{"formula": "BaH₂O₇Br₂", "sg": "C2/c", "case": "S_Br defect, 1 in 4", "xc": "r2SCAN", "computed gap between the highest occupied and lowest unoccupied levels [eV]": 1.847}
{"formula": "MgZnTe₂(0 1 0)", "sg": "Pna2₁", "case": "13.3 Å film", "xc": "PET-OMat-S+D3(BJ) (machine-learned potential)", "surface energy σ [J/m2]": 0.41}
{"formula": "Au2AgSn4", "sg": "R-3m", "xc": "PET-MAD-S 1.6 (machine-learned potential)", "enthalpy of formation [eV atom⁻¹]": -0.05}
{"formula": "Ni3InN", "sg": "Pm-3m", "case": "Cd substituting for In, 1 in 8", "xc": "r²SCAN+SOC", "energy of substitution [eV]": 0.06}